First-principles data

[ωB97M-V//ωB97X-D3(BJ)] cleavage of free Si(SiH₃)Cl₂⁺ into Si(SiH₃)Cl and Cl with the charge retained on the Cl fragment (remark: not checked against measurements): dissociation energy (T = 0 K) = 9.31 eV
[scalar-relativistic LDA] two-atom system of uncharged Ne and Ag in free space, lowest electronic state found, head-on collision, by centre-of-mass energy (remark: not checked against measurements): r_min(E = 1 eV) = 1.945 Å, r_min(E = 3 eV) = 1.703 Å, r_min(E = 10 eV) = 1.441 Å, r_min(E = 30 eV) = 1.206 Å, r_min(E = 100 eV) = 0.939 Å, r_min(E = 300 eV) = 0.703 Å